Task: estimate the MACE-MPA-0 (machine-learned potential) result for Co2Cu2Ni in P-1 (P-1 order with 50% unlike pairs).
Answer: E_form 0.09 eV/atom

Task: estimate the LDA result for AgMn2SbTe4 in I-42m (remark: not the ground state; doubtful: it includes the strain energy of another functional's geometry).
Answer: E_form 0.33 eV/atom